Computed values

[GGA-PBEsol] cubic monocalcium silicate perovskite in Pm3̄m, #221, +1% [001] uniaxial strain: E_strained − E_unstrained = 0.711 meV atom⁻¹, uniaxial stress (tension positive) = 2.726 GPa
[SevenNet-0 (machine-learned potential)] magnesium carbodiimide in R3̄m, #166, biaxially strained by +1% in the (112̄0) plane, cell otherwise fixed: E_strained − E_unstrained = 2.110 meV atom⁻¹, average in-plane stress (σ_xx + σ_yy)/2 (tensile > 0) = 2.960 GPa